{"compound": "H2* → 2 H* on Al-terminated RuAl(100) with 5.6 Cl atoms per nm² preadsorbed", "system": "1.07 nm² cell", "method": "RPBE//rev-vdW-DF2", "remark": "the search may have missed a lower arrangement of the layer", "activation barrier from the adsorbed reactant [eV]": 1.08, "reverse activation barrier from the separately adsorbed products [eV]": 1.48, "energy of the transition state relative to the gas-phase reactant [eV]": 1.09, "energy of the transition state less that on the clean surface, both relative to the gas [eV]": 0.11}
{"compound": "Ga2O3 in the amorphous state", "system": "Ga atom (neighbours O at 1.82, 1.85, 1.88 and 1.88 Å; nearest metal Ga at 2.90 Å; 3.18 Å from the defect) at an O vacancy with one H 2.5 Å away (charge 0; as H on metal; the missing O was bonded to 3 Ga; the metals nearest to the vacant site are Ga at 1.8 Å, Ga at 1.8 Å, Ga at 2.5 Å, Ga at 3.1 Å and Ga at 3.4 Å)", "method": "LAK on r2SCAN geometries", "remark": "a learned potential made the glass; this form is never the stable one in HSE06", "net s spin on the atom (in its PAW sphere) [electrons]": 0.005, "net p spin on the atom (in its PAW sphere) [electrons]": 0.006, "net d spin on the atom (in its PAW sphere) [electrons]": 0.001}
{"compound": "a-InGaO (In:Ga = 1:2)", "system": "O atom (neighbours Ga at 2.03 Å (which has 5 O), In at 2.08 Å (5 O), In at 2.11 Å (6 O), Ga at 2.12 Å (6 O)), defect-free, quenched sample 2, 1 eV broadening, energy scale calibrated to ZnO's measured peak", "method": "r2SCAN with a full core hole", "remark": "not checked against measurements; a learned potential made the glass", "peak cross-section of the O K-edge absorption (1st of 2 peaks) [Mb]": 0.85, "peak cross-section of the O K-edge absorption (2nd of 2 peaks) [Mb]": 0.90}
{"compound": "first transition state in the aqueous cleavage of the Ge-Ge bond of GeH(GeH3)(OH)-GeH3 (a cluster model of germanium) by HF with H3O⁺", "system": "3 further explicit waters, etchant at 1 mol/L, its parts already together, associative path; at this point: Ge-F forms and H transfer", "method": "B3LYP-D4/C-PCM", "Ge-Ge distance (bond to the leaving group) [Å]": 2.441, "magnitude of the imaginary frequency [cm-1]": 144, "Ge-F distance (forming bond) [Å]": 2.274, "angle between the forming bond and the bond to the leaving group [degrees]": 89}
{"compound": "amorphous In-Ga-Zn oxide (In:Ga:Zn = 2:3:1)", "system": "defect-free, quenched sample 3", "method": "LAK ΔSCF on r2SCAN geometries", "remark": "such values missed their lab check; a learned potential made the glass", "change in the mean binding-energy difference O 1s less In 3d (relative to crystalline In2O3) [eV]": 0.20, "change in the mean binding-energy difference O 1s less Ga 2p (relative to crystalline β-Ga2O3) [eV]": -0.22, "change in the mean binding-energy difference O 1s less Zn 2p (relative to crystalline ZnO) [eV]": -0.36}
{"compound": "p(2×2) asymmetric-dimer phase of bare Ge(100)", "system": "band of the symmetric Hf-N stretch of N bonded to two C and Hf (mixed with the rock of CH3 bonded to N; symmetric N-C stretch of CH3 bonded to N; one mode per cell) at the reacting site after the step Hf(NMe2)4 → Hf(NMe2)3* + NMe2*, 1.3 nm² cell", "method": "rev-vdW-DF2", "remark": "the product may have lower forms", "harmonic wavenumber [cm-1]": 534}
{"compound": "amorphous indium gallium zinc oxide with an atomic ratio of In:Ga:Zn = 3:1:1", "system": "O atom (neighbours In at 2.08 Å (which has 5 O), In at 2.22 Å (6 O), In at 2.44 Å (5 O), In at 2.52 Å (5 O); 3.9 Å from the defect) at an O vacancy holding two H (charge 0; as two H on metals; the missing O was bonded to 3 In and 1 Zn; nearest metals In at 2.1 Å, In at 2.1 Å, Zn at 2.3 Å, In at 2.5 Å and Zn at 2.9 Å)", "method": "LAK ΔSCF on r2SCAN geometries", "remark": "not checked against measurements; a learned potential made the glass", "core-level O 1s binding-energy shift (relative to its element's mean in the defect-free film) [eV]": -0.58}
{"compound": "HfO2(-111) (monoclinic, clean surface)", "system": "F atom (in CF; bonded to C) of reacted CF2 (split into CF (on Hf and O) and F (on Hf)), coverage 0.76 per nm²", "method": "HSE06 ΔSCF on r2SCAN+rVV10 geometries", "remark": "its lab check passed, but had no case like this; other products may be lower", "core-level F 1s binding energy (from the vacuum level of the adsorbate-free surface, calibrated to one measured line) [eV]": 692.23}